According to DD-r²SCAN, Hg on Ti's site in tetragonal SrTiO3 (I4/mcm) (net spin 0 μB at charge +2 and 1 μB at charge +1) (remark: one charge is never the lowest (negative U); depends on the cell's size; may include a distortion of the host itself) has a mass-weighted atomic displacement between the relaxed +2 and +1 charge states of 1.77 amu^½ Å and a peak atomic displacement for the +2/+1 charge-state pair of 0.14 Å.
At the r²SCAN+rVV10//rev-vdW-DF2 level, HCOOH(ads) → COOH(ads) + H(ads) on acetylacetonate-covered Ru(0001) (2.5 ligands/nm²) (1.59 nm² cell, acac: acetylacetonate) (remark: the same calculation in rev-vdW-DF2 missed its lab check on clean surfaces' barriers; the saddle is mainly another motion than the bond's breaking) shows an activation energy from the adsorbed reactant of 0.18 eV and an E_a,rev (from separately adsorbed products) of 0.98 eV.
At the DFT (r2SCAN) level, an In atom (bonded to 4 O; 3.35 Å from the defect) at interstitial H (charge -1; as a hydroxyl; nearest metals Zn at 2.5 Å, In at 2.7 Å, In at 2.8 Å, In at 3.0 Å and Zn at 3.1 Å) in a-InGaZnO (In:Ga:Zn = 2:1:2) (remark: not checked against measurements; a learned potential made the glass; metals trap two of the electrons, and in HSE06 such forms are almost never as stable as charge +1; includes a lasting rearrangement of the glass; without the cell's charged background, about 0.2 eV higher per unit of positive charge; with the core hole its sign may differ) shows an In 1s XPS binding energy shift (initial-state approximation) referenced to the mean of all In sites in the defect-free film of 0.10 eV and an initial-state In 1s core-level binding energy shift relative to the same atom in the defect-free structure of 0.09 eV.
According to r²SCAN+rVV10, Eu-doped Pbcn HfO2 (6.25 cat.% Eu) with compensating O vacancies on 1.56% of O sites (stress-free, one quasi-random Hf30Eu2O63 cell) (remark: not checked against measurements) has a shortest lattice parameter of the pseudocubic cell of 4.972 Å, a middle pseudocubic lattice parameter of 5.198 Å and a longest pseudocubic lattice constant of 5.631 Å.
According to r²SCAN with HSE06 band edges, a substitutional Se impurity at the F site (SeF) in rutile MgF2 (remark: this method missed its lab check on levels) has a no-phonon line energy for hole trapping by the defect in charge state -1 of 5.85 eV, a reorganisation energy λ for hole capture by a centre of charge -1 of 2.02 eV, an average phonon energy for hole capture in charge state -1 of 45 meV, a Huang–Rhys factor (lower bound) for hole capture in the -1 charge state of 44.8, a classical activation energy for non-radiative capture of a hole by the defect with charge -1 of 1.83 eV and a spectral width of the emission at T = 300 K (h⁺ capture, initial q = -1) of 0.85 eV.
According to hybrid DFT (HSE06), a substitutional W impurity at the Zr site (WZr) in monoclinic ZrO2 (P21/c, #14) (charge 0, spin 1, about C1 symmetry, nucleus: Zr with 7 O at 2.06 to 2.26 Å, 3.45 Å from the atom with the most spin) has an atomic spin population (Voronoi partitioning) of 0.006 electrons, a l = 0 projected spin population in the atom's PAW sphere of 0.002 electrons and a d-orbital spin population in the atom's PAW sphere of 0.004 electrons.
According to DFT (r2SCAN), an O atom (bonded to 2 In and 1 Ga; 3.85 Å from the defect) at an O vacancy holding one H (charge -1; as H on metal; the missing O was bonded to 1 Ga and 2 Zn; nearest metals Zn at 1.6 Å, Ga at 1.6 Å, Zn at 2.6 Å, Zn at 2.7 Å and Zn at 3.4 Å) in a-InGaZnO (In:Ga:Zn = 2:1:1) (remark: such values missed their lab check; a learned potential made the glass; it may ionize in a larger cell; metals trap two of the electrons, and in HSE06 such forms are almost never as stable as charge +1) has a ¹⁷O quadrupole coupling constant (C_Q) of 4.95 MHz and a quadrupole asymmetry parameter η of 0.77.
At the DFT (r2SCAN) level, an O atom (bonded to 3 In; 2.67 Å from the defect) at an O vacancy (charge 0; the missing O was bonded to 4 In; nearest metals In at 1.7 Å, In at 2.2 Å, In at 2.3 Å, In at 2.6 Å and In at 3.8 Å) in amorphous In2O3 (remark: not checked against measurements; a learned potential made the glass; it may ionize in a larger cell; includes a lasting rearrangement of the glass; with the core hole its sign may differ) shows an O 1s XPS binding energy shift (initial-state approximation) referenced to the mean of all O sites in the defect-free film of 0.03 eV and an initial-state O 1s core-level binding energy shift relative to the same atom in the defect-free structure of 0.38 eV.